PET-MAD-S 1.6 (machine-learned potential) predicts that a neutral Se-on-Sn antisite defect in SnZrS3Se (P3m1, no. 156) (24-atom cell, μ_i = μ_i(pure element)) (remark: doubtful: it includes the strain energy of another functional's geometry) has an E_f of 2.09 eV.